cobalt monosilicide (No. 194), started as NiAs type by MACE-MPA-0 (machine-learned potential) → ΔE relative to P213 258.4 meV per atom